Calculated properties

HSEsol gives Zr3CoBi (#11) a N(E) within ~0.2 eV of EF of 0.585 states/eV per atom.
hybrid DFT (HSE06) predicts that the Y3Co(1 0 0) surface (#62) (6.9 Å film) has a N(E) within ~0.2 eV of EF of 0.599 states/eV per atom.
vdW-DF2 predicts that the Ru3PtGa4(10-10) surface (#166) (6.1 Å film) has a N(E) within ~0.2 eV of EF of 0.794 states/eV per atom.
r2SCAN+rVV10 gives the Cu3Au-type TiIr3(1 1 1) surface (8.9 Å film) a N(E) within ~0.2 eV of EF of 1.127 states/eV per atom.
r2SCAN+SOC predicts that the CaYRh4Sn2(11-20) surface (#187) (6.7 Å film) has a N(E) within ~0.2 eV of EF of 0.563 states/eV per atom.
GAM gives the HfNbAg(1 0 0) surface (#129) (8.5 Å film) a N(E) within ~0.2 eV of EF of 0.910 states/eV per atom.
HISS predicts that the (101) surface of Cr8Rh (I4/mmm) (10.8 Å film) has a N(E) within ~0.2 eV of EF of 0.562 states/eV per atom.
DFT (r2SCAN) gives the BaPt3(10-10) surface (#166) (3.9 Å film) a N(E) within ~0.2 eV of EF of 0.708 states/eV per atom.